At the r2SCAN+rVV10 level, antipolar orthorhombic (Pbca) ZrO2 with Si on 6.25% of the cation sites (clamped to the polar phase's (001) plane at +3% biaxial strain, in its own lowest orientation, one quasi-random Zr30Si2O64 cell) (remark: not checked against measurements) shows an excess energy over the monoclinic thin film of 109.7 meV per formula unit.

According to RPBE//rev-vdW-DF2, SiFI3 adsorbed on Co/Si-terminated CoSi(100) (remark: the same calculation in rev-vdW-DF2 missed its lab check on binding energies) has a harmonic Gibbs free energy of adsorption at 10 Pa and 200 °C of 0.12 eV, a harmonic Gibbs free energy of adsorption at 10 Pa and 300 °C of 0.39 eV and a harmonic Gibbs free energy of adsorption at 10 Pa and 400 °C of 0.66 eV.

At the HSE06 level, AlB2-type B2Ti (DFT-r2SCAN optimised crystal structure) shows a G/A (ballistic) across (0001) of 0.303 ×10¹⁵ S/m², a G/A (ballistic) across (10-10) of 0.357 ×10¹⁵ S/m², a G/A (ballistic) across (11-20) of 0.358 ×10¹⁵ S/m² and a G/A (ballistic) across (10-11) of 0.341 ×10¹⁵ S/m².

According to transition-state theory on r2SCAN-D4//PBE0-D3(BJ), the gas-phase reaction Ta(NtBu)(NMe2)3 + NH3 → Ta(NtBu)(NH2)(NMe2)2 + HNMe2 (remark: not checked against measurements; the barrier from the reactants' complex may be much higher) has a base-10 logarithm of the per-molecule reaction rate in s⁻¹ at 200 °C and p(co-reactant) = 100 Pa of -0.6, a base-10 logarithm of the per-molecule reaction rate in s⁻¹ at 300 °C and p(co-reactant) = 100 Pa of -0.1 and a base-10 logarithm of the per-molecule reaction rate in s⁻¹ at 400 °C and p(co-reactant) = 100 Pa of 0.3.

According to r2SCAN, B at the Si position complexed with H in an interstitial position (B_{Si}–H_{i}) in alpha-quartz O2Si (P3221) (charge 0, C1 symmetry, local vibrational mode: the 5th highest of 7, in a phonon gap) (remark: its lab check passed, but had no case like this) has a ¹¹B→¹⁰B isotope shift of the harmonic frequency for the defect's B atom of 5.5 cm⁻¹.

At the PW6B95-D3(BJ)//ωB97X-D3(BJ) level, the formation of RhH2(OH)(CO)3 from RhH(CO)3 and H2O by gas-phase oxidative addition (remark: the same calculation in ωB97M-V missed its lab check on transition metals' reaction enthalpies; a species has a lower, rearranged form) shows an enthalpy of reaction at 298 K of 92.2 kJ mol⁻¹.

According to HISS + transition-state theory with r2SCAN prefactors, an O vacancy with two H inside, in amorphous InGaZnO (cation ratio In:Ga:Zn = 5:1:6) (mean across sites) (remark: a learned potential made the glass; not checked against measurements; a larger cell would probably lower r2SCAN's barrier at some sites) has a log₁₀(k/s⁻¹), 2 M–H → H2 via the lowest barrier, charge state 0, 100 °C of -8.5, a log₁₀(k/s⁻¹), 2 M–H → H2 via the lowest barrier, charge state 0, 250 °C of -2.2 and a log₁₀(k/s⁻¹), 2 M–H → H2 via the lowest barrier, charge state 0, 400 °C of 1.3.

According to rev-vdW-DF2, substitutional Cu at the Pt site 4.0 Å below the Si-terminated PtSi(011) surface (axis convention b < a < c) has a z(Cu) − z(top atoms of clean surface) of -3.91 Å, a displacement Δr of Cu from its nominal lattice site of 0.12 Å, a nearest-neighbor Cu–Si distance of 2.43 Å, a nearest-neighbor Cu–Pt distance of 2.76 Å, a Cu Bader charge of 0.02 e and a maximum displacement of the host atoms of 0.11 Å.

According to r2SCAN+rVV10, the etch step (*Si)SiBr3 → *SiBr + SiBr2(g) (SiBr2 leaving; once the site has reacted with 2 HBr) on Si(100)-(2×1), with one H on each dimer atom (1.18 nm² cell) (remark: this method missed its lab check on desorption; may include the relief of strain in an etched pit) has a reaction energy (products separated) of 1.74 eV and a desorption energy of the gas-phase product of 0.43 eV.

At the binary-encounter-Bethe (BEB) theory on Hartree-Fock orbitals with an ωB97M-V threshold level, gaseous TiH2Cl2 (name: dichlorodihydridotitanium) (remark: not checked against measurements; Hartree-Fock's electronic state may differ from DFT's) shows a total electron impact ionisation cross-section at 12 eV of 0.0272 Å², a total electron impact ionisation cross-section at 15 eV of 0.949 Å², a total electron impact ionisation cross-section at 20 eV of 3.62 Å², a total electron impact ionisation cross-section at 30 eV of 6.94 Å², a total electron impact ionisation cross-section at 50 eV of 9.49 Å² and a total electron impact ionisation cross-section at 70 eV of 9.98 Å².

At the r2SCAN-D4//ωB97X-D3(BJ) level, the gas-phase dissociative ionization e⁻ + Ir(iPr-amd)(CO)2 → Ir(CO)2⁺ + iPr-amd + 2 e⁻ (iPr-amd: N,N'-diisopropylacetamidinato) (remark: not checked against measurements; a ground state's spin is unsure) shows a thermodynamic energy threshold E_thr at 0 K of 13.03 eV.

According to r2SCAN, the intrinsic stacking fault on (111) in ZnS (F-43m) (under 3% tensile strain along the plane's normal, counting the work against that constant stress) has an expansion normal to the fault plane of 0.013 Å and a potential energy offset for electrons across the fault, cation-face side minus anion-face side of 0.017 eV.

At the rev-vdW-DF2 level, RuO3 on Si-precovered Ru(0001) (15.7 Si/nm²) (in-plane cell area 1.02 nm²) (remark: the surface itself rearranges; an adsorbed state may be short-lived; the layer is metastable) shows an adsorbate net charge from Bader charge analysis of -4.46 e, a ΔΦ_ads of -0.52 eV and a wavenumber of the stiffest harmonic adsorbate mode of 589 cm⁻¹.

At the ωB97X-D3(BJ) level, gaseous MoCl4(OEt)⁺ (singlet, cation of: tetrachloro(ethoxo)molybdenum) (remark: the ion is at best metastable) shows a stockholder (Hirshfeld) charge on Mo of 0.83 e, a min. signed Hirshfeld charge on one Cl atom of -0.03 e, a highest net charge on an individual chlorine atom from Hirshfeld population analysis of 0.04 e and a net charge on the OC2H5 ligand from Hirshfeld population analysis of 0.18 e.

At the DD-PBE0 level, hydrogen interstitial (H_i) in a-In-Ga-Zn-O with In:Ga:Zn = 1:4:1 (sample #2 (174 atoms), Fermi level at the CBM, relative to ½H2) (remark: a learned potential made the glass; not checked against measurements) shows a formation energy of the most favorable site in the +1 charge state of -0.09 eV, a formation energy at the most stable site in charge state -1 (hydride only at charge -1) of 0.07 eV and a formation energy E_f at the most favorable site for OH with two neighboring trapped electrons at charge -1 of -0.72 eV.

According to LDA, monoclinic (P21/c) ZrO2 with Ga on 3.12% of cation sites and F on 1.56% of anion sites (zero stress, one Zr31GaO63F special quasirandom structure (SQS)) (remark: not checked against measurements) has a mean high-frequency relative permittivity of 5.24.